crystal; symmetry; functional; atomic volume [Å³ per atom]
orthorhombic TiZrSi2O8; C222; rigid-ion Morse (force field); 11